DFT results

compound  system  method  remark  C_Q (e²qQ/h) of ¹⁷O [MHz]
a-InGaZnO₄ at a low density of 5.53 g/cm³  O atom (bonded to 1 In and 2 Ga; 3.67 Å from the defect) at interstitial H (charge -1; as a hydroxyl; nearest metals Ga at 2.4 Å, Ga at 2.5 Å, Zn at 2.5 Å, Zn at 2.7 Å and In at 2.9 Å)  LAK on r²SCAN geometries  such values missed their lab check; a learned potential made the glass; metals trap two of the electrons, and in HSE06 such forms are almost never as stable as charge +1; includes a lasting rearrangement of the glass  5.01